Calculated properties

With r2SCAN+rVV10, we obtain for In2BaP2 (P21/m, #11) (at T = 300 K) a κL along a in a single 100 nm grain of 1.8 W/(m·K), a grain-interior phonon thermal conductivity parallel to b at 100 nm grain size of 3.4 W/(m·K) and a c-axis κph within one 100 nm crystallite of 1.2 W/(m·K). With r2SCAN+U, we obtain for Ba2NiB2O6 (C2/m, #12) (at T = 300 K) a force from third-order IFCs as % of that from second-order IFCs at classical thermal displacements of 15, a percent 4-phonon contribution to τ⁻¹ of heat-carrying phonons of 16 and a 100 × κC/(κP + κC) of 9. Calculations on cobalt pyrophosphate (P21/c, #14) with r2SCAN+U yield a mean phonon frequency ⟨ω⟩ for Co atoms of 189 1/cm, a mean phonon frequency ⟨ω⟩ for P atoms of 646 1/cm and a mean phonon frequency ⟨ω⟩ for O atoms of 523 1/cm. Calculations on YSc(AsO4)2 (I-4m2) (at 300 K) with r²SCAN yield a frequency ω at which the normalized cumulative κL reaches 50% of 79 1/cm and a frequency ω at which the normalized cumulative κL reaches 90% of 207 1/cm. With r²SCAN, we obtain for rhodium(III) oxide(II) (at T = 600 K) a lattice thermal conductivity (κl) along [100] of 18 W/(m·K), a κ_lat (b axis) of 21 W/(m·K) and a κL,c of 21 W/(m·K). Calculations on Y2TeO6 (P212121, #19) with r²SCAN yield an Y RMS displacement per axis at 298 K of 0.066 Å, a Te RMS displacement per axis at 298 K of 0.056 Å and an O RMS displacement per axis at 298 K of 0.082 Å. With r2SCAN+rVV10, we obtain for HgCs2Se2 (Pbam, #55) a mass-specific isochoric heat capacity at 298 K of 0.196 kJ/(kg K). With r2SCAN + spin-orbit coupling, we obtain for holes in WZnCa2N4 (Pmn21, #31) (remark: The holes are so heavy that they may hop rather than move in bands, which the calculation assumes) a peak relaxation-time-normalized power factor at 300 K of 16 ×10¹⁰ W/(m K² s), a peak relaxation-time-normalized power factor at 600 K of 21 ×10¹⁰ W/(m K² s) and a peak relaxation-time-normalized power factor at 900 K of 23 ×10¹⁰ W/(m K² s). Calculations on CoNaRb2F6 (Immm, #71) with HSE yield an optical dielectric constant of 2.21, a refractive index of 1.49, a refractive index anisotropy (Δn) of 0.010, a sub-gap reflectivity R of 0.038 and an electronic polarizability of 10.2 Å³ per formula unit. With r2SCAN and HSE06, we obtain for IrPtSrO6 (P312, #149) a peak electromechanical coupling k² of the shear thickness mode of 0.9 %, a highest e31,f under substrate clamping of 0.34 C m⁻² and a maximum harvesting FOM (e31,f)²/(ε_0ε_r) of 0.91 GPa. Calculations on Zr2FeNaF11 (C2/m, #12) with r2SCAN+U yield an E_f of -3.6 eV/atom. Calculations on holes in Ca3BaSi10O6N12 (P1, #1) with HSE06 + spin-orbit coupling yield a Seebeck coefficient α for a doping density of 1e+18/cm³ at 900 K of 722 μV/K, a Seebeck coefficient α for a doping density of 1e+19/cm³ at 900 K of 524 μV/K, a Seebeck coefficient α for a doping density of 1e+20/cm³ at 900 K of 326 μV/K and a Seebeck coefficient α for a doping density of 1e+21/cm³ at 900 K of 136 μV/K. With r2SCAN+rVV10, we obtain for BaGdAgS3 (Cmcm) (at 300 K) an upper cut-off frequency enclosing 50% of the integrated spectral thermal conductivity κ(ω) for 100 nm grains of 55 1/cm and an upper cut-off frequency enclosing 90% of the integrated spectral thermal conductivity κ(ω) for 100 nm grains of 118 1/cm. Calculations on Mg2MnN3 (Cmc21) with r2SCAN and HSE06 (remark: signs depend on the cell's orientation) yield a piezoelectric strain coefficient d15 of 2.7 pC/N, a piezoelectric strain coefficient d24 of 1.2 pC/N, a piezoelectric strain coefficient d31 of 60.8 pC/N, a piezoelectric strain coefficient d32 of 89.2 pC/N and a piezoelectric strain coefficient d33 of -210 pC/N. With HSE06 + spin-orbit coupling, we obtain for electrons in alpha-AlF3 (R-3c) a peak relaxation-time-normalized power factor at 300 K of 3.1 ×10¹⁰ W/(m K² s), a peak relaxation-time-normalized power factor at 600 K of 8.7 ×10¹⁰ W/(m K² s) and a peak relaxation-time-normalized power factor at 900 K of 16 ×10¹⁰ W/(m K² s). Calculations on InCo2Nb2Sb (I-42d, #122) with r²SCAN yield a phonon cutoff frequency of 313 1/cm, a frequency of the highest longitudinal optical (LO) mode at the Γ point of 313 1/cm, an average phonon frequency of 193 1/cm, a Debye temperature from the mean phonon frequency of 371 K, a width of the widest forbidden frequency range between phonon bands of 9 1/cm and a ZPVE of 36.0 meV/atom. With r2SCAN+rVV10, we obtain for CaSrSe2 (R-3m, #166) (at T = 300 K) an upper cut-off frequency enclosing 50% of the integrated spectral thermal conductivity κ(ω) for 100 nm grains of 87 1/cm and an upper cut-off frequency enclosing 90% of the integrated spectral thermal conductivity κ(ω) for 100 nm grains of 136 1/cm. Calculations on O1-nickel dioxide with r2SCAN+U+rVV10 yield a dω/dP of the highest-frequency phonon of 1.5 cm-1/GPa, a mode gamma of the highest-energy phonon of 0.09, a lowest mode Grüneisen parameter γi, excluding modes below 50 cm-1 of 0.09 and a K of 43 GPa. Calculations on holes in Mg2TeSe (Cm, #8) with r2SCAN + spin-orbit coupling yield a peak relaxation-time-normalized power factor at 300 K of 15 ×10¹⁰ W/(m K² s), a peak relaxation-time-normalized power factor at 600 K of 22 ×10¹⁰ W/(m K² s) and a peak relaxation-time-normalized power factor at 900 K of 28 ×10¹⁰ W/(m K² s). With r2SCAN + spin-orbit coupling, we obtain for holes in InAsTe3 (P21/m, #11) (remark: The undoped crystal's own electrons and holes change the coefficient by 10 μV/K or more up to 10²⁰ per cm³ at 300 K, up to 10²¹ at 600 K and up to 10²¹ at 900 K, and the second set's often at heavier doping and lower temperature too. Those values, of which some even have their sign reversed, hang on the overlap, and on giving electrons and holes the same relaxation time. r2SCAN can close a real gap. HSE06 gives these bands a gap of 0.09 eV) a peak relaxation-time-normalized power factor at 300 K of 18 ×10¹⁰ W/(m K² s), a peak relaxation-time-normalized power factor at 600 K of 31 ×10¹⁰ W/(m K² s) and a peak relaxation-time-normalized power factor at 900 K of 33 ×10¹⁰ W/(m K² s). Calculations on InGeTe3 (P-31m, #162) with r2SCAN+rVV10 and r2SCAN yield a frequency of the most intense Raman mode of 110 1/cm, a % of total integrated Raman intensity in the dominant peak of 56, a scattering efficiency per unit path length and solid angle of the strongest Raman peak of 36000 ×10⁻⁹ per cm per sr, a total Raman efficiency S_tot of 65000 ×10⁻⁹ per cm per sr and an average electronic contribution to the dielectric constant of 11.80. With r²SCAN, we obtain for Nb4GaC3 (P63/mmc) a Drude plasma frequency in the a direction of 3.8 eV and a c-axis plasma frequency of 2.7 eV. Calculations on La2Ni3Si2 (P21/c) with GGA-PBEsol yield a Tc (μ* = 0.10) of 1.3 K and a Tc (μ* = 0.16) of 0.36 K. Calculations on Rb2Te2 (Pbam, #55) with r2SCAN and r2SCAN+rVV10 yield a highest LO frequency of the IR-active modes of 118 1/cm. Calculations on MnBaSe2 (P21/c, #14) (at T = 300 K) with r2SCAN+rVV10 yield a force from third-order IFCs as % of that from second-order IFCs at classical thermal displacements of 22, a percent 4-phonon contribution to τ⁻¹ of heat-carrying phonons of 7 and a 100 × κC/(κP + κC) of 9. With r²SCAN, we obtain for MgCa2Li4Si2N6 (C2/m, #12) an E_f of -1.1 eV/atom. Calculations on Sn2ZnCdCu4S8 (P-42m, #111) (at T = 300 K) with r²SCAN yield an upper cut-off frequency enclosing 50% of the integrated spectral thermal conductivity κ(ω) for 100 nm grains of 47 1/cm and an upper cut-off frequency enclosing 90% of the integrated spectral thermal conductivity κ(ω) for 100 nm grains of 104 1/cm. Calculations on D019 Fe3Sn (P63/mmc) with r²SCAN yield an a-axis thermal pressure coefficient at 300 K of 5.7 MPa/K, a compressive thermal stress along b per unit temperature rise in a fixed cell at 300 K of 5.7 MPa/K and a thermal pressure coefficient along the c axis at 300 K of 3.8 MPa/K. Calculations on NaSbP2S6 (P21, #4) with r²SCAN yield a hole Fröhlich coupling constant of 4.73, a polaronic binding energy of a hole of 106 meV and a ⟨ħω_LO⟩ of 21 meV. With r²SCAN, we obtain for cubic hafnium oxide (Fm-3m, #225) a frequency of the most intense Raman mode of 593 1/cm, a % of total integrated Raman intensity in the dominant peak of 100, a scattering efficiency per unit path length and solid angle of the strongest Raman peak of 150 ×10⁻⁹ per cm per sr, a total Raman efficiency S_tot of 150 ×10⁻⁹ per cm per sr and an average electronic contribution to the dielectric constant of 4.91. Measurements on HfO2 (phase not stated) find an electronic permittivity of 4 (refractive index squared). Calculations on CdMg3O4 (Pmn21, #31) with r²SCAN yield an a-axis thermal pressure coefficient at 300 K of 2.0 MPa/K, a compressive thermal stress along b per unit temperature rise in a fixed cell at 300 K of 1.9 MPa/K and a thermal pressure coefficient along the c axis at 300 K of 1.4 MPa/K. With HSE06 + spin-orbit coupling, we obtain for holes in RbZnH2Se2O6Br (P2/c, #13) a Seebeck coefficient α for a doping density of 1e+18/cm³ at 300 K of 670 μV/K, a Seebeck coefficient α for a doping density of 1e+19/cm³ at 300 K of 472 μV/K, a Seebeck coefficient α for a doping density of 1e+20/cm³ at 300 K of 277 μV/K and a Seebeck coefficient α for a doping density of 1e+21/cm³ at 300 K of 94 μV/K.